Simulation summary

compound & symmetry & system & theory & remark & result \\
\hline
HfO$_2$ in the tetragonal P42/nmc phase with 3.12% strontium and 6.25% niobium substitution on the cation sublattice & - & fully relaxed Hf$_{29}$Nb$_2$SrO$_{64}$ supercell, one special quasi-random structure & HSE06 on r2SCAN+rVV10 geometries & not checked against measurements; the tetragonal cell is distorted, and is tetragonal only on average & computed band-gap energy (counting any defect levels) 4.85 eV \\
bare Al(111) surface & - & ordered monolayer of the sulfonic acid C18H38O3S (R-SO3H → RSO3* + ½ H2, R = octadecyl), molecules packed at 4.15 per nm², 2 to a cell & optB88-vdW on rev-vdW-DF2 geometries & not checked against measurements; a thicker slab binds a little more weakly & reaction energy per molecule relative to the uncoated surface and gas-phase molecules (negative = favorable) -4.33 eV \\
α-cristobalite SiO$_2$(101) with a surface OCH$_3$ density of 4.9 nm⁻² & - & etch step (*O)3Si(OCH3) + HF(g) + HF(g) → (*O)2SiF(OCH3) + *OH + HF(g) (HF breaking the Si-O back bond, with a second HF as the proton's relay), 1.63 nm² slab model & HSE06-D3(BJ)//r2SCAN+rVV10 with a ωB97M-V cluster correction & r2SCAN+rVV10 missed its lab check on barriers & E(TS) − E(adsorbed reactants) 1.27 eV; E$_{TS}$ (relative to separated reactants) 0.41 eV; reverse barrier height measured from the adsorbed product state 0.31 eV \\
reaction Al(N(CH3)2)2(iPr-amd)* → Al(N(CH3)2)2* + iPr-amd* on Al-terminated Ni2Al3(10-11) & - & iPr-amd: N,N'-diisopropylacetamidinate & r2SCAN+rVV10//rev-vdW-DF2 & the same calculation in rev-vdW-DF2 missed its lab check & activation barrier relative to the adsorbed reactant 1.49 eV; transition-state energy relative to the gas-phase reactant -1.25 eV \\
monoclinic ZrO$_2$ & P2$_1$/c, no. 14 & H in an interstitial position neighboring Ta incorporated on the Zr sublattice, charge +1, spin 1/2, about C1 symmetry, nucleus: O with 1 Ta at 2.09 Å and 3 Zr at 2.17 to 2.28 Å, 2.09 Å from the atom with the most spin & DD-PBE0 on HSE06 geometries & this charge is never the stable one & isotropic ¹⁷O HFCC -0.36 MHz; anisotropic ¹⁷O hyperfine coupling constant b (A∥ = a + 2b) -7.35 MHz; ¹⁷O quadrupole coupling constant -1.27 MHz; ∫(ρ↑ − ρ↓) dV over the atom's Voronoi cell 0.062 electrons \\
amorphous 2:1:3 indium-gallium-zinc oxide & - & O atom (bonded to 1 In, 1 Ga and 2 Zn; 2.64 Å from the defect) at an O vacancy with two H 3.6 and 3.9 Å away (charge +2; as one H on metal and a hydroxyl; the missing O was bonded to 1 In and 3 Zn; the metals nearest to the vacant site are Zn at 1.7 Å, Zn at 2.2 Å, Zn at 2.2 Å, In at 2.5 Å and Zn at 3.0 Å) & HSE06 on r2SCAN geometries & such values missed their lab check; a learned potential made the glass & oxygen-17 quadrupolar coupling C_Q 3.41 MHz \\
Rh & Fm$\bar{3}$m, no. 225 & cleavage along a (111) plane doped with Sc at Rh sites, 4.0 Sc atoms/nm² (1 per 4 primitive surface cells), charge-neutral supercell, cleaved between atomic layers 2.19 Å apart & r²SCAN & not checked against measurements; r2SCAN probably overstates the clean faces' magnetism & change in work of separation per Sc solute atom vs. the undoped crystal, without surface relaxation -0.11 eV; critical cleavage stress σ$_c$ for rigid separation 32.2 GPa; relative shift of the maximum traction from the pure-crystal value -6.6 % \\
(2×1)-reconstructed Si(100) surface with each dimer atom capped by one F & - & Al atom (bonded to O and 2 C, and to F of the surface) of intact adsorbed AlMe2(OiPr), surface concentration Γ = 0.85 nm⁻² & r2SCAN on r2SCAN+rVV10 geometries & at best metastable, as a reacted form is lower & Bader atomic charge q(Al) in the electronic ground state 2.35 e; atoms-in-molecules (AIM) charge on Al with the core vacancy present and its charge counted 2.53 e; Bader electrons gained by the adsorbate upon core-hole creation (overestimates the charge transfer) 0.15 \\
BeSe & F$\bar{4}$3m, no. 216 & cleavage fracture on (111) planes, stepped cut, 7.31 Å × 7.31 Å cell with a cell angle of 60° & r2SCAN+rVV10 on r2SCAN geometries & not checked against measurements; may depend on the slab's thickness & ideal work of separation to form two relaxed surfaces in the most favorable configuration found with r2SCAN 1.875 J/m2 \\
1L-WSe$_2$ on polar 1L-In$_2$S$_3$ (α-In$_2$Se$_3$ type) & - & 2×2 top layer, 30° interlayer rotation, √3×√3 polar bottom layer strained to fit, its intrinsic dipole pointing to WSe$_2$ above its fourfold side & r2SCAN+rVV10 & not checked against measurements & out-of-plane electrostatic potential difference Δφ, vacuum above minus below 1.672 V \\
amorphous In-Ga oxide (In:Ga = 1:1) & - & O atom (bonded to 1 In and 2 Ga; 3.20 Å from the defect) at interstitial H (charge +1; as a hydroxyl; nearest metals Ga at 2.4 Å, Ga at 2.7 Å, In at 2.8 Å, In at 2.8 Å and In at 2.8 Å) & r²SCAN & such values missed their lab check; a learned potential made the glass & oxygen-17 quadrupolar coupling C_Q 5.42 MHz; electric field gradient asymmetry parameter 0.69 \\
rhombohedral LaAlO$_3$ & R$\bar{3}$c, no. 167 & Ru in an interstitial position & r2SCAN with HSE06 band edges & a lower state may be missing; less sure for a partly filled d or f shell; r2SCAN misplaces the host's 4f levels; an unsure finite-size correction; the carriers may be the host's own; a charge may not be stable; the host's gap may be too narrow & transition level (4+/5+) above E$_v$ 0.32 eV; transition level (4+/5+) below E$_c$ 5.00 eV \\
chromium-doped GaN, rocksalt phase, doping level 25% of cation sites & - & fully relaxed Ga$_{36}$Cr$_{12}$N$_{48}$ supercell, one special quasi-random structure & r2SCAN+rVV10 & an electronic state is unsure & CN_eff(Ga) 6.0; average bond length of Ga 2.102 Å; CN_eff(Cr) 6.0; average bond length of Cr 2.098 Å; CN_eff(N) 6.0; average bond length of N 2.101 Å \\
subsurface F interstitial in Ru(0001) & - & F coverage 5.2 atoms/nm² (3 per cell), most weakly bound atom at its most stable site 2.15–4.3 Å below the surface, the rest staying adsorbed & RPBE on rescaled rev-vdW-DF2 geometries & the same calculation in rev-vdW-DF2 missed its lab check on pure metals; metastable, as a structure with a displaced host atom lies lower & energy difference ΔE with respect to F at the surface adsorption site 6.35 eV \\
GaN(0001) slab with a mixed top termination of 75% Ga–OH and 25% Ga–H$_2$O & - & Mo atom (in F6Mo; bonded to 6 F, and to O of the surface) of reacted MoF6 (turned into F6MoO (with O from the slab, on Ga)), surface concentration Γ = 0.95 nm⁻² & PBEsol ΔSCF on r2SCAN+rVV10 geometries & its lab check passed, but had no case like this; the slab has an unscreened polarization field; the surface is metastable, as it has a lower form; the slab's own field lowers the top's lines by roughly 0.2 eV against the substrate's; its calibration, in a metal, may not carry over; other products may be lower; less sure, as electrons probably drifted into a level that the hole pulls down; functionals disagree widely; less sure for a transition metal in a compound & Mo 3d5/2 BE (vs. E$_{vac}$ of the adsorbate-free surface, one-point calibration to experiment) 238.62 eV \\
fluorinated ZnO(10$\bar{1}$0) surface of wurtzite, 11.9 F per nm² & - & surface Zn atom (bonded to O and F, and to C of the adsorbate; 0.1 Å below the adsorbate-free surface's top heavy atom) beside reacted InMe3 (split into C2H6In (on F and O) and CH3 (on Zn)), surface concentration Γ = 0.75 nm⁻² & HSE06 ΔSCF on r2SCAN+rVV10 geometries & its lab check passed, but had no case like this; the surface is metastable, as it has a lower form; other products may be lower & Zn 2p3/2 relative binding energy (substrate line set to zero) 0.57 eV \\
amorphous In-Zn oxide (In:Zn = 1:3) & - & O atom (bonded to 1 In and 3 Zn; 2.79 Å from the defect) at interstitial H (charge +1; as a hydroxyl; nearest metals Zn at 2.4 Å, Zn at 2.4 Å, Zn at 2.6 Å, Zn at 2.6 Å and In at 2.6 Å) & r²SCAN & such values missed their lab check; a learned potential made the glass & oxygen-17 quadrupolar coupling C_Q -1.62 MHz; electric field gradient asymmetry parameter 0.31 \\
GaAs & - & Sn incorporated on the Ga sublattice neighboring an As-on-Ga antisite defect, charge 0, spin 1/2, about Cs symmetry, nucleus: Ga with 4 As at 2.45 to 2.46 Å, 8.1 Å from the atom with the most spin, mean of 2 alike & DD-PBE0 on HSE06 geometries & - & ∫(ρ↑ − ρ↓) dV over the atom's Voronoi cell 0.005 electrons \\
zinc-blende GaP & F-43m & P on Ga's site, net spin 0 μB at charge 0 and 1 μB at charge -1 & DD-r2SCAN + one-dimensional multiphonon theory with HSE06 coupling & from an extrapolated curve; such values missed their lab check badly, and real capture can be far faster & σ$_n$(T = 300 K) for direct multiphonon capture of an electron at a defect of charge 0 2.5e-14 cm² \\
O-vacancy defect near the HfO$_2$(100) (orthorhombic)/SiO$_2$ (amorphous) interface & - & distance to interface 1 = 3.0 Å, in a-SiO$_2$, Si coordination number 2 & TASK & one site in one model; shallow levels aren't counted & thermodynamically stable charge state at E$_F$ = E$_{VBM}$ of orthorhombic HfO$_2$ 2 e; stable charge q for E$_F$ at the CBM of orthorhombic HfO$_2$ 0.00 e \\
the reaction C2H5* → CH3* + CH2* on Si-terminated HfSi(210) (axes b < c < a) & - & - & harmonic transition-state theory on rev-vdW-DF2 & this method missed its lab check on barriers & log10(k$_f$/s⁻¹) at 200 °C 0.5; log10(k$_f$/s⁻¹) at 300 °C 2.7; log10(k$_f$/s⁻¹) at 400 °C 4.3; common logarithm of the rate constant of the back reaction in s⁻¹ per site, at 300 °C and unit coverages 1.3 \\
aqueous reaction of H$_3$PO$_4$ with Hf(OH)$_3$-NHHf(OH)$_3$ (a model cluster for the oxidised surface of hafnium nitride) that breaks the Hf–N bond & - & 3 additional explicit water molecules, 1 M etchant, pathway in which the metal first binds the incoming group & LC-ωPBE-D3(BJ)/SMD//B3LYP-D4 & this method missed its lab check; no saddle was found, so a constrained structure stands in for it; includes the metal's uptake of water; the metal may hold too few waters; forms with a further bridge, which can be much lower, were left out & relative Gibbs energy of TS3 (Hf-N scission, 25 °C, separated reactants = 0) -172.3 kJ/mol \\
Mo3Si & Pm-3n & Cr3Si-type structure, in shear on (001) along [110], other stresses relaxed & PBEsol & not checked against measurements & engineering shear strain γ at the ideal shear strength 28 % \\
N on C's site near the interface of nitrided SiO2 on the polar faces of 4H-SiC & - & 6.4 Å from interface 1 into the 4H-SiC, Si-face (0001) 4H-SiC in contact with nitrided SiO$_2$ & r²SCAN & one site in one model; shallow levels aren't counted & stable charge state q for all Fermi levels in the 4H-SiC gap 1 e \\
gas-phase e⁻ + Co(CO)$_2$(NO)(C5H5N) → Co(CO)$_2$(NO) + [C5H5N]⁺ + 2 e⁻ & - & py: pyridine & PBE0-D3(BJ)//ωB97X-D3(BJ) & not checked against measurements & thermochemical threshold at 0 K 10.06 eV \\
W on Hf's site near the interface of amorphous HfO2 on monolayer WSe2 & - & 2.7 Å into the amorphous HfO2 from interface 1, at a site bonded to 7 O & TASK & one site in one model; the same calculation in HSE06 missed its lab check & +2/+1 transition energy above the valence-band top of single-layer WSe$_2$ 0.69 eV; +1/0 transition energy above the valence-band top of single-layer WSe$_2$ 1.28 eV \\
AlH(CH$_3$)$_2$* dissociation to Al(CH$_3$)$_2$* + H* over I-precovered (6.8 nm⁻²), Al-terminated θ-CuAl$_2$(001) & - & lateral cell area: 1.46 nm² & optB88-vdW//rev-vdW-DF2 & the same calculation in rev-vdW-DF2 missed its lab check on clean surfaces' barriers; the surface itself rearranges; the layer rearranges into a higher form than its reference, and a lower one may exist; any barrier to entering the layer is left out & transition-state energy relative to the gas-phase reactant -0.44 eV \\
Ir(111) surface with a 1/4 ML (2×2) oxygen overlayer in fcc hollow sites & - & O atom (in C3CoNO4; bonded to N) of reacted Co(CO)3(NO) (split into C2CoNO3 (on Ir) and CO (on Ir and O)), surface concentration Γ = 0.98 nm⁻² & RPBE ΔSCF on r2SCAN+rVV10 geometries & its lab check passed, but had no case like this; other products may be lower & O 1s binding energy (referenced to the Fermi level, calibrated to one measured line) 531.04 eV \\
gaseous InF3(PMe3) & - & name: trifluoro(trimethylphosphine)indium & binary-encounter-Bethe (BEB) theory on G0W0 levels//ωB97X-D3(BJ) & not checked against measurements & k$_{ion}$ (Maxwellian electrons, k$_{BT}$ = 2 eV) 1.7e-16 m³/s; k$_{ion}$ (Maxwellian electrons, k$_{BT}$ = 3 eV) 2e-15 m³/s; k$_{ion}$ (Maxwellian electrons, k$_{BT}$ = 5 eV) 1.7e-14 m³/s; k$_{ion}$ (Maxwellian electrons, k$_{BT}$ = 10 eV) 1.1e-13 m³/s \\
an O vacancy in amorphous In-Ga-Zn oxide (In:Ga:Zn = 3:2:1) & - & - & HISS + transition-state theory with r2SCAN prefactors & a learned potential made the glass; not checked against measurements & sample-to-sample σ of the diffusion activation energy E$_a$(D), charge +2, temperature range 100–400 °C 0.26 eV \\
(110) SrTiO$_3$/SrZrO$_3$ perovskite SL & - & repeat unit of 3 then 1 cation layers, unstressed, symmetry P21, pseudocubic cell with b ≥ a & PBEsol on r2SCAN+rVV10 geometries & not checked against measurements & average a-axis dynamical effective charge of zirconium 6.75 e; mean Born effective charge Z*$_{bb}$ of Zr 6.72 e; average dynamical effective charge of zirconium in the c direction 5.99 e; average a-axis dynamical effective charge of oxygen -3.06 e; mean Born effective charge Z*$_{bb}$ of O -3.10 e; average dynamical effective charge of oxygen in the c direction -2.83 e \\
a parallel bilayer of CdI2-type ZnCl2 on GaS midway between AbbA BcA and AbbA CaB stacking & - & sites lettered from the bottom, anions in capitals, strained to a common lattice & rev-vdW-DF2 & not checked against measurements & total energy with respect to AbbA BcA stacking 11.09 meV per unit cell; d$_{int}$ (distance between the layers' facing atomic planes) 3.221 Å; potential step (top vacuum minus bottom vacuum) 68.7 mV \\